Computed values

With r²SCAN, we obtain for a dilute Rh solute in Fe2Co5 (C2/m) a heat of solution of Rh of 0.08 eV, a heat of solution of Rh at saturation of 0.15 eV and a change of volume by one atom of Rh of 3.5 Å³.
Calculations on dilute-limit Rh incorporation in FeCo8 (I4/mmm) with r²SCAN yield a heat of solution of Rh of -0.33 eV, a heat of solution of Rh at saturation of -0.27 eV and a change of volume by one atom of Rh of 3.5 Å³.